Calculated properties

DFT-HSE06 predicts that Fe2Sr3O5(101) in No. 71 (top layer a half layer of Sr, then Sr and O, from the bulk band edges) has an ionization potential of 2.43 eV.